Simulation summary

crystal	case	method	remark	stable charge state q for EF anywhere in the Al0.25Ga0.75N band gap [e]
Ga dangling bond (backed by three N) with Mg in place of the Ga near the interface of Al2O3 on Al0.25Ga0.75N(0001)	0.8 Å from the Al2O3/Ga-face Al0.25Ga0.75N(0001) interface (interface 1), on the Al0.25Ga0.75N side	HISS	one site in one model; shallow levels aren't counted	0.00
aluminum dangling bond with three N neighbours plus an added Cl atom, near the interface of Si3N4 grown on the polar faces of Al0.25Ga0.75N	0.7 Å into Al0.25Ga0.75N from its metal-face (0001) plane, which forms interface 1 with Si3N4	HISS	one site in one model; shallow levels aren't counted; a lower structure may be missing	0.00